DFT results

The step along [1-10] on the (110) surface of Ta (space group Im-3m) (unreconstructed, one layer high, from the vicinal (7 7 -2) surface with terraces 11.5 Å wide, mean over the Ta atoms with 10 neighbours within 3.41 Å) was studied in DFT (PBEsol), where its atomic shift from the bulk-truncated position perpendicular to the vicinal plane (positive toward the vacuum) equals -0.10 Å, its average change from bulk in the lengths of bonds to neighboring atoms equals -1.4 % and its εd − EF (occupied states only) equals -1.56 eV.
Within HISS, N substituting for O together with added F near the amorphous SiO₂/amorphous InGaZnO₄ interface (structural model 2) (in the amorphous InGaZnO₄, 1.5 Å away from interface 1) (remark: one site in one model; shallow levels aren't counted; includes a wider rearrangement of the stack; its depth differs with its charge) is found to have a stable defect charge at EF − EV = 0, with EV that of a-InGaZnO₄ of 4 e and an equilibrium charge state at EF = EC in a-InGaZnO₄ of 0.00 e.
Within PBE0-D3(BJ), gaseous MgCp2(OMe2) is found to have a dipole moment of 4.76 D, an energy of the highest occupied molecular orbital of -5.64 eV, a calculated energy difference between the LUMO and the HOMO of 5.18 eV, a zero-point energy (ZPE) of 652.7 kJ mol⁻¹, a S°(298 K) of 519 J/(mol K) and a harmonic wavenumber of the most intense infrared absorption of 784 cm^-1.
Within rev-vdW-DF2 on r2SCAN+rVV10 geometries, single Pd atom on freestanding monolayer h-BN with a tetravacancy (one N and its three nearest neighbours missing) (remark: the same calculation in r2SCAN+rVV10 missed its lab check) is found to have a binding energy at the most stable site, relative to the free atom (positive = bound) of 4.92 eV and a relative energy of the deepest site (zero: adatom on pristine sheet) of -3.81 eV.
the gas-phase dissociation InMe(Me-amd)⁻ → InMe⁻ + Me-amd (Me-amd: N,N'-dimethylacetamidinato) was studied in ωB97M-V//ωB97X-D3(BJ) (remark: not checked against measurements), where its dissociation energy (T = 0 K) equals 3.05 eV.
Within DFT-LDA, h-BN-like AlN with 25% Cr substitution on the cation sublattice, layers constrained to be planar (fully relaxed Al₃₆Cr₁₂N₄₈ supercell, one special quasi-random structure) (remark: not checked against measurements; an electronic state is unsure) is found to have a lattice parameter a of 3.305 Å and a unit-cell dimension along the c axis of 4.051 Å.
Within RPBE, hexagonal NTa (space group P6̄m2, hexagonal) (WC-type crystal, [0001] compressive loading, cell otherwise free to relax) is found to have a true compressive stress at 0.8% compression of 5.96 GPa, a true compressive stress at 2% compression of 15.4 GPa, a true compressive stress at 4% compression of 32.4 GPa, a true compressive stress at 6% compression of 51.5 GPa, a true compressive stress at 8% compression of 72.6 GPa and a true compressive stress at 10% compression of 95.9 GPa.
H in an interstitial position paired with a C vacancy defect in 3C-CSi (space group F4̄3m, cubic) (3C polytype, charge 0, spin 1/2, about C2v symmetry, nucleus: C with 4 Si at 1.89 Å, 1.89 Å from the atom with the most spin, mean of 2 alike) was studied in DD-PBE0 on HSE06 geometries, where its A_iso(¹³C) equals 25.4 MHz, its ¹³C anisotropic hyperfine parameter b (A∥ = a + 2b) equals 4.61 MHz and its atomic spin population (Voronoi partitioning) equals 0.051 electrons.
Within LAK on r2SCAN geometries, Se-substituted InGaZnO₄ (R3m, 2.78% of the O sublattice, 1.4×10²¹ cm⁻³) (crystal with Ga and Zn in separate layers, periodic array of neutral dopants, site beside 1 Ga and 3 Zn, at the undoped r2SCAN lattice, site symmetry m, no spin-orbit coupling) (remark: not checked against measurements; another form is close in energy, and other methods may prefer it; the valence band edge is ill-defined) is found to have a calculated center of gravity of the in-gap impurity band relative to the valence-band maximum of 0.27 eV, a calculated energy of the in-gap impurity band bottom with respect to the valence band edge of 0.04 eV, a calculated upper edge of the in-gap impurity band relative to the VBM of 0.49 eV, a filling factor of the impurity band within the energy gap of 100 %, a Se contribution to the impurity band in the band gap of 31 % and a percentage of the dopant-induced band in the gap residing on the atoms next to selenium of 18 %.
Within r2SCAN+rVV10, the etch step (*O)3Si(OH) + HBr(g) → (*O)3SiBr + H2O(g) (HBr replacing OH) on α-cristobalite SiO₂(101) with 4.9 ≡Si-OH per nm² (one OH per surface Si bearing it) (1.63 nm² surface cell) (remark: not checked against measurements) is found to have an initial-state adsorption energy E_ads (negative values indicate binding) of -0.40 eV, a reaction energy from the separated reactants to the separated products of 0.37 eV, an energy of the separated products relative to the separated reactants, at the most favourable site found of 0.26 eV, a reaction energy with products still adsorbed, relative to the separated reactants of -0.24 eV and an energy to desorb the gaseous product of 0.61 eV.
Within a collision-limit estimate on ωB97M-V//PBE0-D3(BJ), the gas-phase reaction IrCl(CO)2 → IrCl(CO) + CO (remark: not checked against measurements; unsure, as CCSD(T) disagrees; spin-orbit coupling is treated only roughly) is found to have an upper-bound log10 k(p→∞) at 200 °C, with k in s⁻¹ of -6.9, an upper-bound log10 k(p→∞) at 300 °C, with k in s⁻¹ of -2.7 and an upper-bound log10 k(p→∞) at 400 °C, with k in s⁻¹ of 0.3.
Within RPBE//rev-vdW-DF2, loss of one Br atom from adsorbed SiH₃Br to the surface, forming SiH₃* and Br*, on Si-terminated Mo₃Si(110) (remark: not checked against measurements) is found to have a ΔE_rxn (species adsorbed separately) of 0.08 eV.
Within ωB97M-V/SMD//B3LYP-D4, the third transition state in the aqueous cleavage of the Si-Si bond of SiF3-Si(SiH3)3 (a cluster model of silicon) by OH⁻ (3 further explicit waters, etchant at 1 mol/L, associative path; at this point: H transfer) is found to have an intrinsic atomic orbital (IAO) charge on the Si center of 2.10 e and a partial charge on the leaving silicon from intrinsic atomic orbital analysis of -0.53 e.
Al in an interstitial position in cubic C (space group Fd3̄m, cubic) (defect charge -1, concentration 1e20 cm⁻³, carrier-phonon scattering not included) was studied in PBEsol (partly with r2SCAN force constants) + T-matrix and Boltzmann transport (remark: the same calculation in r2SCAN missed its lab check on dopants that give free carriers; from a small supercell, whose images affect the defect strongly), where its average inverse relaxation time for phonon-defect scattering at 4 THz (force-constant change ΔK only) equals 0.87 ns⁻¹, its average inverse relaxation time for phonon-defect scattering at 6 THz (force-constant change ΔK only) equals 5.1 ns⁻¹, its average inverse relaxation time for phonon-defect scattering at 8 THz (force-constant change ΔK only) equals 20 ns⁻¹, its average inverse relaxation time for phonon-defect scattering at 12 THz (force-constant change ΔK only) equals 150 ns⁻¹, its average inverse relaxation time for phonon-defect scattering at 16 THz (force-constant change ΔK only) equals 230 ns⁻¹ and its average inverse relaxation time for phonon-defect scattering at 24 THz (force-constant change ΔK only) equals 230 ns⁻¹.
Within r2SCAN+rVV10//rev-vdW-DF2, Ru(tmm)(CO) adsorbed on Ru/Si-terminated CsCl-type RuSi(110) (tmm: trimethylenemethane) (remark: the same calculation in rev-vdW-DF2 missed its lab check) is found to have a formation energy referenced to solid Ru and gas-phase CH₄, H₂O and H₂ of 5.64 eV.
Within scalar-relativistic MP2, an isolated Sb⁰–I⁰ atom pair (lowest potential curve found, separated-atom asymptote set to zero) (remark: not checked against measurements) is found to have a pair potential V(r) at r = 0.8 Å of 782.3 eV, a pair potential V(r) at r = 0.9 Å of 498.2 eV, a pair potential V(r) at r = 1 Å of 317.9 eV, a pair potential V(r) at r = 1.1 Å of 206.3 eV, a pair potential V(r) at r = 1.2 Å of 136.9 eV and a pair potential V(r) at r = 1.3 Å of 92.57 eV.
the gas-phase dissociative ionization e⁻ + MoOBr3 → MoBr3⁺ + O + 2 e⁻ was studied in PBE0-D3(BJ)//ωB97X-D3(BJ) (remark: not checked against measurements), where its thermochemical threshold Eth(0 K) equals 14.52 eV.
An Ag atom occupying an Al lattice site in wurtzite AlN (space group P6₃mc, hexagonal) (defect charge of -2) was studied in hybrid DFT (HSE06) (remark: from a small supercell, whose images affect the defect strongly), where its Ag-N bond length (3 nearest N atoms) equals 2.21 Å, its radial force constant kr between Ag and each of its 3 nearest N neighbours equals 5.7 eV/Å², its interatomic distance r(Ag–N) to the 4th closest N atom equals 2.22 Å and its Ag–N stretching force constant for the 4th nearest N atom equals 4.9 eV/Å².
cubic Pb (space group Fm3̄m, cubic) was studied in RPBE (remark: not checked against measurements; the lattice has imaginary phonons at 295 K in one or more functionals), where its total Fermi surface area, summed over both spins equals 34.9 Å⁻², its vF (Fermi-surface average) equals 13.5 ×10⁵ m/s and its DOS at EF equals 0.546 states/(eV atom).
gaseous GaMe2(vinyl) (name: dimethyl(vinyl)gallium) was studied in CCSD(T)//ωB97X-D3(BJ) (remark: not checked against measurements; the ion is at best metastable), where its adiabatic EA equals 0.01 eV and its negative-ion vertical detachment energy equals 0.70 eV.
The reaction Br* + H* → HBr(g) (recombinative desorption) at two bonded surface atoms (Ge-Br and Ge-H) on otherwise H-saturated Si(110) (1.25 nm² surface cell) was studied in HSE06-D3(BJ)//r2SCAN+rVV10 (remark: not checked against measurements), where its reaction energy with products at infinite separation equals 2.40 eV, its surface reaction energy excluding product desorption equals 2.00 eV and its desorption energy of the volatile product equals 0.40 eV.
Within PBEsol on r2SCAN geometries, W on Zr's site in ZrB2 (space group P6/mmm) (rich limits set by the pure elements or spontaneous vacancies, ignoring other compounds) (remark: not checked against measurements; may not be converged with the cell's size) is found to have a dissolution energy of W from bulk W (Zr-rich) of 2.66 eV and a dissolution energy of W from bulk W (B-rich) of -0.59 eV.
oxygen vacancy with 2 incorporated fluorine atoms near the interface of amorphous HfO₂ on amorphous InGa₃Zn₂O₈ (in the amorphous HfO₂, 2.0 Å away from interface 1) was studied in hybrid DFT (HSE06) (remark: one site in one model; includes a wider rearrangement of the stack; this method missed its lab check), where its E(+2/0) − EV, with EV of amorphous InGa₃Zn₂O₈ equals 1.74 eV.
CF on the TiN(111) surface passivated by a complete layer of NH where the next N layer would be (molecular adsorption, coverage 1.08 nm⁻²) was studied in RPBE (remark: not checked against measurements; an idealized termination; at best metastable, as a reacted form is lower in r2SCAN+rVV10; a bond of the surface opens), where its Ead (negative values indicate attraction to the surface) equals -2.41 eV.